t-tellurium, N substitutional (N<sub>Te</sub>)
functional: hybrid DFT (HSE06)
shortest N–Te separation, defect charge 0: 1.95 angstrom
N off-site displacement, q = 0: 0.87 angstrom
shortest N–Te separation, defect charge -1: 1.98 angstrom
N off-site displacement, q = -1: 0.64 angstrom